DFT results

HgIn2SnAs4(312) slab [#121] / r2SCAN+rVV10 / surface energy 0.73 J/m²
NbFe2C2 [#2], double counting: fixed, bands: r2scan, kelvin: 600 / r2SCAN+DMFT at 600 K with a fixed double counting / magnetic ions' share of the states at the poorer edge of the gap by DMFT, taken as 0 if there is no gap or a wide band sets it 0.00 %